Simulation summary

| formula | system | theory | remark | result |
|---|---|---|---|---|
| interstitial O atom in the vicinity of the a-La$_2$O$_3$/a-SiO$_2$ interface | 5.3 Å from interface 1 in a-La$_2$O$_3$, coordinated by 3 La and 1 O in the +2 charge state and by 4 La in the -2 charge state | HSE | one site in one model; this method missed its lab check | a$_{iso}$ (17O, atom with the most spin, q = +1) -80.6 MHz |
| interstitial O atom in the vicinity of the a-Hf$_{0.5}$Zr$_{0.5}$O$_2$/a-SiO$_2$ interface | 1.2 Å deep in the amorphous Hf$_{0.5}$Zr$_{0.5}$O$_2$ measured from interface #1, number of Zr bonds 3 for charge +1 e and 3 for charge -2 e | HSE | one site in one model; the defect moves or rebonds away from this site; this method missed its lab check | a$_{iso}$ (17O, atom with the most spin, q = -1) -55.5 MHz |